Computed values

Hf3NbV8 in Cm by BEEF-vdW => density of states within about 0.4 eV of the Fermi level 1.770 states/eV per atom
Mg<sub>2</sub>YAg in Cmcm, No. 63, neutral antisite Ag on the Mg sublattice, 32-atom simulation cell by PBEsol => density of states within about 0.4 eV of the Fermi level 0.633 states/eV per atom
TaRhNiCu in I-4m2, No. 119, Ru-on-Rh substitution, 12.5% Ru doping by PBEsol => density of states within about 0.4 eV of the Fermi level 0.488 states/eV per atom
GeSi4C2 in Cm, neutral Si vacancy (site 7 of 8), 42-atom cell by HSE06 => density of states within about 0.4 eV of the Fermi level 0.115 states/eV per atom
TiTa<sub>2</sub>NbC<sub>4</sub> in P4/mmm, No. 123, neutral antisite Nb on the Ta sublattice, 32-atom simulation cell by PBEsol => density of states within about 0.4 eV of the Fermi level 0.319 states/eV per atom
Pd<sub>5</sub>Al<sub>2</sub> in P-1, No. 2, neutral missing Al atom, 28-atom simulation cell by PBEsol => density of states within about 0.4 eV of the Fermi level 0.451 states/eV per atom
AgCu<sub>2</sub>I<sub>4</sub> in C2, No. 5 by GFN1-xTB (tight binding) => density of states within about 0.4 eV of the Fermi level 1.499 states/eV per atom
Pt6AuGa in P4/mmm, Hg substituting for Au, 1 in 4 by HSE06 => density of states within about 0.4 eV of the Fermi level 0.676 states/eV per atom
alpha-Sn in Fd-3m, Nb substituting for Sn, 12.5% Nb by optB88-vdW => density of states within about 0.4 eV of the Fermi level 0.607 states/eV per atom
Pt<sub>2</sub>Sn<sub>3</sub> in R-3c, No. 167, Bi-on-Sn substitution, 1 out of 18 by PBEsol => density of states within about 0.4 eV of the Fermi level 0.408 states/eV per atom
Ta2Si in Pnma by HSE12s => density of states within about 0.4 eV of the Fermi level 0.294 states/eV per atom
Hf<sub>3</sub>O in P6<sub>3</sub>22, No. 182 by PBEsol => density of states within about 0.4 eV of the Fermi level 0.557 states/eV per atom
Ta<sub>2</sub>Nb<sub>2</sub>Pt<sub>5</sub> in Immm, No. 71 by LDA => density of states within about 0.4 eV of the Fermi level 0.916 states/eV per atom
GeSi<sub>12</sub>C<sub>3</sub> in Cm, No. 8 by PBEsol => density of states within about 0.4 eV of the Fermi level 0.151 states/eV per atom
Sc<sub>3</sub>RuGa<sub>3</sub>Ge<sub>2</sub> in P31m, No. 157, W-on-Sc substitution, 1 out of 9 by OFR2 => density of states within about 0.4 eV of the Fermi level 0.330 states/eV per atom
LaCuO3 in Imma by r2SCAN+rVV10 => density of states within about 0.4 eV of the Fermi level 0.239 states/eV per atom
Ru<sub>6</sub>IrAg in P4/mmm, No. 123, neutral interstitial O, 32-atom simulation cell by LDA => density of states within about 0.4 eV of the Fermi level 1.106 states/eV per atom
ZrNiGe2 in P4/nmm, Ti substituting for Zr, 1 in 8 by HISS => density of states within about 0.4 eV of the Fermi level 0.404 states/eV per atom
CaLa<sub>2</sub>Cu<sub>3</sub> in P4/mmm, No. 123, Hf-on-La substitution, 1 out of 8 by r2SCAN => density of states within about 0.4 eV of the Fermi level 0.748 states/eV per atom
ZrTi<sub>5</sub>N<sub>6</sub> in P4/mmm, No. 123, neutral missing N atom (site 2 of 4), 48-atom simulation cell by r2SCAN => density of states within about 0.4 eV of the Fermi level 0.423 states/eV per atom
Y<sub>4</sub>ScSe<sub>7</sub> in Cm, No. 8, neutral missing Y atom (site 1 of 4), 36-atom simulation cell by r2SCAN => density of states within about 0.4 eV of the Fermi level 0.020 states/eV per atom
ErNi2P2 in I4/mmm by v2-sregTM => density of states within about 0.4 eV of the Fermi level 0.886 states/eV per atom, spin polarisation near the Fermi level -61.68 %, largest spin moment on one atom 2.777 μB
Hf2CoCu3Al2 in P3m1, Ni substituting for Cu (next to 3 Al, 3 Co, 1 Cu and 4 Hf), 1 in 12 by rev-vdW-DF2 => density of states within about 0.4 eV of the Fermi level 0.535 states/eV per atom
NbW<sub>3</sub>Se<sub>6</sub>Te<sub>2</sub> in P3m1, No. 156 by r2SCAN+rVV10 => density of states within about 0.4 eV of the Fermi level 0.239 states/eV per atom